First-principles data

Q: What does PET-OMAD-S (machine-learned potential) give for HfSiC2 in Cm?
A: The shear modulus (VRH average) is 48.64 GPa, the Hill Young's modulus EH is 130.7 GPa, the VRH Poisson's ratio is 0.344, the polycrystalline P-wave velocity is 5.207 km/s, the aggregate shear-wave velocity VS is 2.542 km/s and the Debye temperature from elastic constants is 364.2 K.

Q: What does MACE-MPA-0 (machine-learned potential) give for La2Rh in Pnnm?
A: The shear modulus (VRH average) is 14.49 GPa, the Hill Young's modulus EH is 38.93 GPa, the highest Γ-point phonon frequency of the simulation cell is 143.4 cm^-1, the VRH Poisson's ratio is 0.343, the polycrystalline P-wave velocity is 3.096 km/s and the aggregate shear-wave velocity VS is 1.512 km/s.

Task: estimate the PBEsol result for Cu3TaS4 in P-43m.
Answer: shear modulus (VRH average) 18.68 GPa, Hill Young's modulus EH 52.50 GPa, elastic stiffness coefficient c11 113.8 GPa, elastic stiffness coefficient c12 82.16 GPa and elastic stiffness coefficient c44 20.89 GPa

Task: estimate the PET-OMat-S (machine-learned potential) result for VRuSb in F-43m (lattice parameters set to VFeSb values).
Answer: shear modulus (VRH average) 47.09 GPa, Hill Young's modulus EH 133.6 GPa, elastic stiffness coefficient c11 344.7 GPa, elastic stiffness coefficient c12 238.7 GPa, elastic stiffness coefficient c44 43.49 GPa and VRH Poisson's ratio 0.419

Task: estimate the PBEsol result for Ca2Al2Se5 in Ima2.
Answer: shear modulus (VRH average) 20.15 GPa, Hill Young's modulus EH 53.52 GPa, VRH Poisson's ratio 0.328, polycrystalline P-wave velocity 4.401 km/s and aggregate shear-wave velocity VS 2.226 km/s

Q: What does PET-OMAD-S (machine-learned potential) give for Tl2GeCl5Br in I4mm?
A: The shear modulus (VRH average) is 8.32 GPa, the Hill Young's modulus EH is 21.68 GPa, the elastic stiffness coefficient c11 is 31.66 GPa, the elastic stiffness coefficient c12 is 9.73 GPa, the elastic stiffness coefficient c13 is 14.14 GPa and the elastic stiffness coefficient c33 is 25.32 GPa.

Task: estimate the SevenNet-l3i5+D3(BJ) (machine-learned potential) result for Zn2Al2Se5 in P-3m1.
Answer: shear modulus (VRH average) 17.44 GPa, Hill Young's modulus EH 45.33 GPa, elastic stiffness coefficient c11 87.37 GPa, elastic stiffness coefficient c12 40.15 GPa, elastic stiffness coefficient c13 17.42 GPa and elastic stiffness coefficient c33 44.14 GPa

Task: estimate the MACE-MPA-0 (machine-learned potential) result for Ga2BAlN3As in Pm.
Answer: shear modulus (VRH average) 59.79 GPa, Hill Young's modulus EH 153.9 GPa, highest Γ-point phonon frequency of the simulation cell 683.0 cm^-1, VRH Poisson's ratio 0.287, polycrystalline P-wave velocity 6.362 km/s and aggregate shear-wave velocity VS 3.478 km/s